ZrCpCl3 adsorbed on Al-terminated D023-ZrAl3(110); rev-vdW-DF2; nearest surface Al distance from adsorbate Zr 3.10 Å; shortest bond between an Zr atom of the adsorbate and an Zr atom of the surface 3.35 Å; nearest surface Al distance from adsorbate Cl 2.27 Å; maximum Zr–C bond distance in the adsorbate 2.60 Å; maximum C-C bond length within the adsorbate 1.43 Å; maximum Zr–Cl bond distance in the adsorbate 2.71 Å